Computed values

DFT-PBEsol run on tetragonal Li2ScGaSe4 in I-4, tetragonal finished: atomic volume = 24.5 A^3/atom
PET-OMat-S (machine-learned potential) run on rhombohedral Y3S2 in R-3m, rhombohedral finished: atomic volume = 24.1 A^3/atom